First-principles data

ligand redistribution TaH3Br2(g) + AlH3(g) → TaH4Br(g) + AlH2Br(g)
functional: ωB97X-D3(BJ)
ΔrS(298 K, 1 bar): 18.0 J/(mol K)
ZPE correction to ΔH_rxn: -1.5 kJ mol⁻¹

pristine (110) surface of rutile TiO2, ordered monolayer of the thiol C6H6S (R-SH → RS* + H*, R = phenyl, H* on a surface anion)
functional: optB88-vdW on rev-vdW-DF2 geometries
remark: not checked against measurements; sensitive to the slab's thickness; a small difference, which magnifies errors; at one density or more, protons moved, so the layer isn't quite the equation's product
incremental reaction energy per added molecule (2.61 → 3.49 nm⁻², negative if exothermic): -1.1 eV

cubic GaAs (gallium monoarsenide) (F-43m), Sn_Ga at the Ga core of the perfect 60° dislocation, Burgers vector 1/2⟨110⟩, line along ⟨110⟩, glide plane (111), core structure: glide set, with a 5/7 ring and a single period, one defect per 16.0 Å of line
functional: HSE06 on r2SCAN geometries
remark: the same calculation in r2SCAN missed its lab check in Si; includes the potential of a charged line, which depends on the cell
binding energy to the dislocation (positive = attractive) for a mid-gap Fermi level, charge state -1 at the core and +1 in the bulk: 0.35 eV
defect–dislocation binding energy for q = +1, positive for attraction: 0.11 eV

(11-20) surface of 4H-SiC with H adsorbed on the remaining sites, reaction SiH3CH3(g) → SiH2CH3* + H* (dissociative adsorption; SiH2CH3 goes to the C atom and H to the Si atom) at two bonded surface atoms (bare Si and bare C), calculated in a cell of 1.07 square nanometers
functional: transition-state theory on HSE06-D3(BJ)//r2SCAN+rVV10
remark: r2SCAN+rVV10 missed its lab check on barriers
log10 of the gas-surface reaction rate per available site (s⁻¹) at a reactant partial pressure of 1 Torr and 1100 °C: 3.2
log10 of the gas-surface reaction rate per available site (s⁻¹) at a reactant partial pressure of 1 Torr and 1350 °C: 3.1
log10 of the gas-surface reaction rate per available site (s⁻¹) at a reactant partial pressure of 1 Torr and 1600 °C: 3.0
log10 of the first-order rate constant in s⁻¹ for barrier crossing from the adsorbed state at 1100 °C: 10.7
log10 of the first-order rate constant in s⁻¹ for barrier crossing from the adsorbed state at 1350 °C: 10.9
log10 of the first-order rate constant in s⁻¹ for barrier crossing from the adsorbed state at 1600 °C: 10.9

ligand redistribution WBr5(g) + SiH2Cl2(g) → WHBr4(g) + SiHBrCl2(g)
functional: PW6B95-D3(BJ)//ωB97X-D3(BJ)
remark: not checked against measurements; strong spin-orbit coupling is left out
enthalpy change of the reaction at 298 K: -4.5 kJ mol⁻¹

As dangling bond (backed by one Al, one Ga and one In) with added Br near the interface of Al2O3 on As-terminated In0.5Ga0.5As(001), within In0.5Ga0.5As at 0.8 Å from interface 2, formed by Al2O3 and the lower In0.5Ga0.5As(001) surface terminated by arsenic
functional: r²SCAN
remark: one site in one model; the defect moves or rebonds away from this site; the site was built around H, so may be tight; a lower structure may be missing; the passivant doesn't stay bonded at the defect; includes a wider rearrangement of the stack; not checked against measurements
Eb vs. free Br atom (EF = EV of In0.5Ga0.5As, positive when bound): 1.89 eV
BE w.r.t. free Br atom (positive = bound, midgap EF in In0.5Ga0.5As): 2.18 eV

a-In–Ga–Zn–O with cation ratio In:Ga:Zn = 2:1:2, In atom (bonded to 5 O at 2.04 to 2.22 Å), defect-free quenched configuration #5
functional: LAK on r2SCAN geometries
remark: such values missed their lab check, which had only other elements; a learned potential made the glass
¹¹⁵In nuclear quadrupole coupling constant (C_Q): 110 MHz

baddeleyite-type hafnium(IV) oxide, Zr-Sn pair (Zr(Hf)–Sn(Hf)), charge -1, spin 1/2, about C1 symmetry, nucleus: Hf with 7 O at 2.06 to 2.23 Å, 4.0 Å from the atom with the most spin
functional: HSE
remark: this charge is never the stable one; the isotropic part lacks core polarization
smallest-magnitude principal value of the ¹⁷⁷Hf hyperfine tensor: 6.06 MHz
¹⁷⁷Hf principal hyperfine coupling constant (middle by magnitude): 6.43 MHz
¹⁷⁷Hf principal hyperfine coupling constant (largest in magnitude): 8.61 MHz